Calculated properties

When O solute atom at the [1-10]-axis Σ3 symmetric tilt CSL boundary on the (112) plane of bcc Ta (1 solute atom per 0.80 nm²) is calculated with RPBE (remark: the same calculation in r2SCAN missed its lab check), the lowest segregation energy, referenced to an interstitial site in bulk Ta (negative values favour segregation) is -0.31 eV.